Calculated properties

Formula, System, Functional, Remark, Result
an O vacancy near the interface of amorphous ZrO2 on amorphous Al2O3, "5.2 Å into the amorphous Al2O3 from interface 1, at a site bonded to 3 Al", TASK, one site in one model; a metastable level in HSE06; the same calculation in HSE06 missed its lab check, (+1/0) charge transition level above the a-ZrO2 VBM 2.30 eV
missing O atom near the interface of amorphous ZrO2 with amorphous SiO2, "at a depth of 0.3 Å in amorphous SiO2 from interface 2, with 1 Si and 2 Zr nearest neighbors", TASK, one site in one model; one charge is only metastable; includes a wider rearrangement of the stack; the same calculation in HSE06 missed its lab check, (+2/+1) charge transition level above the a-ZrO2 VBM 5.07 eV